First-principles data

Q: What does LAK on r²SCAN geometries give for a Ga atom (bonded to 4 O; 3.49 Å from the defect) at an O vacancy (charge +2; the missing O was bonded to 2 Ga and 1 Zn; nearest metals Ga at 1.9 Å, Ga at 2.2 Å, Zn at 2.5 Å, Ga at 3.4 Å and Ga at 3.5 Å) in amorphous oxide of Ga and Zn in the atomic ratio 2:1 (remark: such values missed their lab check; a learned potential made the glass)?
A: The gallium-71 quadrupolar coupling C_Q is -11.8 MHz.

Task: estimate the LAK on r²SCAN geometries result for a Ga atom (bonded to 4 O; 2.31 Å from the defect) at an O vacancy with one H 2.1 Å away (charge -1; as H on metal; the missing O was bonded to 3 Ga; the metals nearest to the vacant site are Ga at 1.4 Å, Ga at 1.6 Å, Ga at 2.2 Å, Ga at 3.2 Å and Ga at 3.6 Å) in amorphous Ga2O3 (remark: such values missed their lab check; a learned potential made the glass; metals trap two of the electrons).
Answer: gallium-71 quadrupolar coupling C_Q -17.5 MHz